r²SCAN run on LaPtZnGe2 [P4/nmm] finished: bulk modulus B0 = 102 GPa
r²SCAN run on Ca2Rh3IrSi4 [No. 115] finished: bulk modulus B0 = 146 GPa
r²SCAN run on MnPt3Ge [No. 2] finished: DOS at EF = 0.28 per eV per atom
r2SCAN+rVV10 run on K2HfSeS2 [No. 63] finished: minimum hafnium–selenium bond distance d_min = 2.45 Å, minimum hafnium–sulfur bond distance d_min = 2.50 Å, minimum potassium–sulfur bond distance d_min = 3.19 Å
r2SCAN+U run on CuMn2(PO4)3 [No. 2] finished: valence band edge splitting ΔEv between spin channels = 0.57 eV, opposite-spin conduction band edge above the CBM = 0.35 eV
r²SCAN run on Nb2ZnIn [No. 139] finished: ⟨ε2^inter⟩ (800–2500 nm) = 33
r²SCAN run on Sc2PdZn [No. 123] finished: minimum scandium–palladium bond distance d_min = 2.87 Å, minimum scandium–zinc bond distance d_min = 2.87 Å
r2SCAN+rVV10 run on MnFeSe4 [No. 10] finished: modulus of elasticity in shear = 19.7 GPa, elastic modulus (E) = 50.7 GPa, Poisson ratio (ν) = 0.28, theoretical density = 5.87 g/cm³, inverse volume compressibility = 33.5 GPa, universal anisotropic index = 3.0
r2SCAN+rVV10 run on Fr3MgH5 [No. 140] finished: energy above the hull (EAH) = 0.0 meV per atom, theoretical density = 5.17 g/cm³, SOC-corrected formation energy = -0.303 eV per atom
r²SCAN run on Ba3SrO4 [No. 221] finished: Pugh ratio (K/G) = 1.93, longitudinal sound velocity = 4.83 km s⁻¹, vt = 2.67 km s⁻¹, mean sound velocity vm = 2.98 km s⁻¹, characteristic Debye temperature Θ = 325 K, glass limit of κ_lat = 0.76 W m-1 K-1
r²SCAN run on ScZr5Cu6 [No. 71] finished: formation energy = -0.14 eV per atom
r²SCAN run on Hf2Zr2Pd [C2/m] finished: number of 5d electrons per hafnium atom in filled states = 3.0, occupied Hf 5d band center relative to the Fermi level = -1.66 eV, number of 4d electrons per zirconium atom in filled states = 3.1, occupied Zr 4d band center relative to the Fermi level = -1.58 eV, number of 4d electrons per palladium atom in filled states = 9.2, occupied Pd 4d band center relative to the Fermi level = -3.98 eV
r²SCAN run on KTe2O6 [No. 12] finished: minimum tellurium–oxygen bond distance d_min = 1.81 Å, minimum potassium–oxygen bond distance d_min = 2.52 Å
r²SCAN run on Ca3Cu2Ga4 [C2/m] finished: formation energy = -0.43 eV per atom
r²SCAN run on LaScSe2 [R-3m] finished: number of 5d electrons per lanthanum atom in filled states = 2.2, number of 4f electrons per lanthanum atom in filled states = 0.2, occupied La 4f band center relative to the Fermi level = -2.26 eV, number of 3d electrons per scandium atom in filled states = 1.9, occupied Sc 3d band center relative to the Fermi level = -3.23 eV, number of 4p electrons per selenium atom in filled states = 4.6
r²SCAN run on LaScAg [No. 129] finished: lanthanum 5d density of states at the Fermi energy per eV per lanthanum atom = 1.08, lanthanum 4f density of states at the Fermi energy per eV per lanthanum atom = 0.092, scandium 3d density of states at the Fermi energy per eV per scandium atom = 0.99, silver 4d density of states at the Fermi energy per eV per silver atom = 0.042
r²SCAN run on Ca2Al [No. 62] finished: interband part of Im ε(ω) at a photon energy of 0.5 eV = 47, interband part of Im ε(ω) at a photon energy of 0.75 eV = 41, interband part of Im ε(ω) at a photon energy of 1 eV = 27, interband part of Im ε(ω) at a photon energy of 1.25 eV = 29, interband part of Im ε(ω) at a photon energy of 1.5 eV = 23, interband part of Im ε(ω) at a photon energy of 2 eV = 14
r²SCAN run on CeRhGe3 [I4mm] finished: minimum rhodium–germanium bond distance d_min = 2.40 Å, minimum cerium–germanium bond distance d_min = 3.21 Å
r²SCAN run on Co2MoSi [P4/mmm] finished: magnetization M = 0.28 Bohr magnetons per atom
r2SCAN shifted to the HSE06 gap+SOC run on KBi2SbO6 [No. 146] finished: absorption threshold for vertical transitions at α = 1 μm⁻¹ = 3.33 eV, computed absorption onset relative to the band gap = 0.20 eV, absorption threshold for vertical transitions at α = 10 μm⁻¹ = 3.34 eV, direct contribution to the absorption coefficient at 589 nm = 0.00 per μm, ideal solar cell efficiency η (thickness L = 0.5 μm, direct absorption) = 2.0 %
r2SCAN+rVV10 run on Tl7Sb2 [Im-3m] finished: computed bandgap energy = 0.00 eV; vs expt.: band gap = 0 eV (a metal, no gap)
r2SCAN+rVV10 run on CsNaBa2Cl6 [No. 146] finished: magnitude of CQ(Na) = 0.048 MHz, frequency of the uppermost Na NQR line = 0.024 MHz
r²SCAN run on Sc4MgPdAl2 [No. 166] finished: 11 component of the elastic stiffness tensor in Voigt notation = 152 GPa, 12 component of the elastic stiffness tensor in Voigt notation = 51.9 GPa, 13 component of the elastic stiffness tensor in Voigt notation = 34.3 GPa, 33 component of the elastic stiffness tensor in Voigt notation = 177 GPa, 44 component of the elastic stiffness tensor in Voigt notation = 35.3 GPa, 14 component of the elastic stiffness tensor in Voigt notation = -15.7 GPa
r²SCAN run on Sr4Mg3 [I4/mmm] finished: interband part of Im ε(ω) at a photon energy of 3 eV = 4.0, interband part of Im ε(ω) at a photon energy of 5 eV = 1.4
r²SCAN run on FeCoAl2 [No. 123] finished: average Bader volume per Fe atom = 17.2 Å3, average Bader volume per Co atom = 18.5 Å3, average Bader volume per Al atom = 6.0 Å3
HSE06 run on BaTe5 [No. 65] finished: computed band gap with SOC = 0.00 eV
r²SCAN run on La4Mg7Ge6 [No. 12] finished: ⟨ε2^inter⟩ (800–2500 nm) = 18
r²SCAN run on RuMo2Se4 [No. 2] finished: valence-band separation Ev1 − Ev2 = 0.00 eV
r²SCAN run on Ca4AgCd3 [R-3m] finished: calcium 3d density of states at the Fermi energy per eV per calcium atom = 0.53, silver 4d density of states at the Fermi energy per eV per silver atom = 0.023, cadmium 4d density of states at the Fermi energy per eV per cadmium atom = 0.006
r²SCAN run on YSc2MgPd4 [No. 166] finished: σ_abs/V for a small spherical nanoparticle in water at λ = 400–700 nm = 32 μm²/μm³, σ_abs/V for a small spherical nanoparticle in water at λ = 700–1350 nm = 5.3 μm²/μm³
r²SCAN run on PuMgBe2H8 [No. 147] finished: size of the spin moment per plutonium atom with spin-orbit interaction included = 4.75 Bohr magnetons, total spin moment (SOC included) = 5.84 μB per formula unit
r²SCAN run on TaNi2Pd [No. 139] finished: bulk modulus B0 = 236 GPa